* Zr₂Hf₂S₄TeSe₃, two-dimensional crystal: DFT (PBEsol) ionisation energy 5.3 eV
* fergusonite NbYO₄, N(O) defect (4-fold site), 12.5% N doping: r2SCAN meta-GGA total magnetization of the cell 1 μB, largest local spin magnetic moment μ_spin 0.596 μB
* tetragonal NbTaP₂O₁₀ [P4mm, No. 99]: r2SCAN meta-GGA calculated bandgap 3.7 eV
* Ti2NbN3 [I4/mmm], (001) surface, 6.4 Å film: DFT (PBEsol) work function φ 3.1 eV
* hexagonal ordered NiP₀.₅As₀.₅ [P6̄m2, No. 187], (112̄0) face, d_slab = 5.2 Å: PET-OMat-S (machine-learned potential) surface energy per unit area 1.0 J/m^2
* NiTiSi₂, (100)-oriented slab, ~8 Å thick, indexed on the ordered crystal's axes, outermost Ti replaced by Nb: DFT (PBE) mean nearest-neighbour distance 2.404 Å, thickness excluding van der Waals radii 6.066 Å, nearest-neighbour distance from a substitution site to the rest of the slab 2.502 Å
* alpha-SnO [P4/nmm], sheet, 4 layers: PBE+D3(BJ) mean nearest-neighbour distance 2.245 Å, thickness excluding van der Waals radii 16.72 Å, mean interlayer d-spacing 4.790 Å
* NaGa4, (100) film, about 8 Å thick, with In for the outermost Ga: DFT (PBEsol) mean nearest-neighbour distance 2.715 Å, thickness excluding van der Waals radii 7.447 Å, nearest-neighbour distance from a substitution site to the rest of the slab 2.706 Å
* hexagonal WZrN₂ [P6̄, No. 174], Bi(Zr) defect (3-fold site), 16.7% Bi doping: r2SCAN meta-GGA lattice constant a 5.325 Å, unit-cell parameter c 5.851 Å, mean distance between the dopant and its 3 nearest neighbours 2.361 Å, relative change in volume per atom 1.784 %
* rhombohedral MoSiC₂ [R3m, No. 160], B(C) defect (3-fold site), site fraction 1/14: DFT (PBEsol) (remark: doubtful: the average over energy may be far from the value at the Fermi level itself, and can even change the other way) N(E) within ~0.4 eV of EF 0.466 states/eV per atom
* hexagonal TaSiC₂ [P6₃mc, No. 186], (101̄0) face, d_slab = 13.9 Å: DFT (PBEsol) N(E) within ~0.2 eV of EF 0.250 states/eV per atom
* tetragonal GaKF₄ [I4̄m2, No. 119], In(Ga) defect, site fraction 1/5: r2SCAN meta-GGA lattice constant a 7.494 Å, unit-cell parameter c 3.397 Å, mean distance between the dopant and its 4 nearest neighbours 2.001 Å, relative change in volume per atom 1.953 %
* trigonal VZrN₂ [P3̄m1, No. 164], neutral Cᵢ defect, 36-atom supercell, -4.5% in-plane biaxial strain, (0001)-oriented in the ordered crystal's frame: r2SCAN+SOC N(E) within ~0.4 eV of EF 0.474 states/eV per atom
* As₂Te₃, neutral V(Te) defect (site 2 of 2) in a sheet, simulation box of 30 atoms: r2SCAN meta-GGA thickness excluding van der Waals radii 3.478 Å, average outward breathing displacement of the defect's nearest neighbours -0.350 Å, maximum atomic displacement in the host lattice 1.196 Å
* monoclinic ordered Zr₀.₅Ti₀.₅S₃ [Pm, No. 6]: PET-OMat-S+D3(BJ) (machine-learned potential) average volume per atom 19 Å3/atom
* InGaAl2N4 [Pm]: PET-OMAD-S+D3(BJ) (machine-learned potential) average volume per atom 12 Å3/atom
* trigonal ordered ZnS₀.₇₅Se₀.₂₅ [P3m1, No. 156], (112̄0) face, d_slab = 3.8 Å: DFT-LDA mean nearest-neighbour distance 2.233 Å, z_max − z_min of the slab's atomic positions 2.519 Å, shortest nearest-neighbor distance 2.215 Å
* trigonal ordered WS₀.₅Se₁.₅ [P3m1, No. 156], neutral Se(S) defect, simulation box of 24 atoms: HSEsol calculated largest eigenvalue gap in the neighborhood of the Fermi level 1.332 eV, calculated energy separation between the highest filled and lowest empty states 1.332 eV
* Cd6SeTe5 [Cm]: DFT (PBEsol) lattice constant a 23.54 Å, unit cell dimension b 4.548 Å, unit-cell parameter c 7.438 Å, volumetric mass density 5.802 g cm⁻³, mean nearest-neighbour distance 2.754 Å, lattice parameter β (conventional cell) 90.03 deg
* full-Heusler GaZrCo₂, Al(Ga) defect, site fraction 1/8: r2SCAN meta-GGA lattice constant a 6.028 Å, mean distance between the dopant and its 8 nearest neighbours 2.595 Å, relative change in volume per atom 0.120 %
* tetragonal SnCuO₂ [P4mm, No. 99], two-dimensional crystal, 5-layer slab: PBE+D3(BJ) mean nearest-neighbour distance 2.035 Å, thickness excluding van der Waals radii 17.66 Å, mean interlayer d-spacing 4.037 Å
* SnSSe [Imma], (110) surface, 10.6 Å film: LAK ionisation energy 6.1 eV
* trigonal AlIn₂P₃ [P3m1, No. 156], Ge(P) defect (next to 1 Al and 3 In), site fraction 1/12: HSE06 hybrid DFT (remark: doubtful) calculated largest eigenvalue gap in the neighborhood of the Fermi level 1.104 eV, total magnetization of the cell 0.000 μB, largest local spin magnetic moment μ_spin 0.000 μB
* rhombohedral TiZrCSe [R3m, No. 160], neutral Zrᵢ defect, supercell size: 28 atoms, reference: pure elements: RPBE (remark: doubtful: it includes the strain energy of another functional's geometry) defect formation enthalpy ΔHf 8.1 eV
* hexagonal MoW₂N₃ [P6̄m2, No. 187], (112̄0) face, d_slab = 4.3 Å: DFT (PBEsol) mean nearest-neighbour distance 2.077 Å, z_max − z_min of the slab's atomic positions 2.685 Å, shortest nearest-neighbor distance 2.038 Å
* monoclinic Al₃InAs₂Sb₂ [Pm, No. 6]: RPBE mh* (harmonic average over directions) 0.190 m_e
* C54-TiSi₂, (001) face, d_slab = 8.6 Å: DFT-LDA (remark: doubtful: it includes the strain energy of another functional's geometry) surface energy per unit area 2.3 J/m^2
* monoclinic Sr₂SbVO₆ [Pm, No. 6]: DFT (PBE) (remark: doubtful) N(E) within ~0.4 eV of EF 0.244 states/eV per atom
* rhombohedral Ge₃C [R3m, No. 160]: DFT (PBE) (remark: doubtful: it includes the strain energy of another functional's geometry) formation energy 0.6 eV per atom
* zinc-blende CdO, (110) face, d_slab = 7.2 Å: PBE+D3 electron affinity (EA) 5.1 eV
* Cd2ZnSeTe2 [Imm2], (010) surface, 6.6 Å film: DFT (PBEsol) electron affinity (EA) 4.0 eV
* monoclinic BiSbS₃ [P2₁/m, No. 11]: PBE+D3(BJ) mean interlayer d-spacing 9.106 Å